[DFT-r2SCAN] Tl2TiF6 (thallium titanium fluoride) in P-3m1: mean atomic volume = 16.1 A^3/atom
[DFT-PBEsol] CHf4N5Nb2 in P3m1: formation enthalpy = -1.55 eV atom⁻¹
[DFT-PBE] ST12 Ge, neutral interstitial hydrogen, 24-atom cell, from the pure elements: E_f = 0.90 eV
[PBE+D3(BJ)] Mo4S3Se4Te in Pm, neutral tellurium antisite on the selenium site (site 1 of 4), 24-atom cell, from the pure elements: E_f = 0.83 eV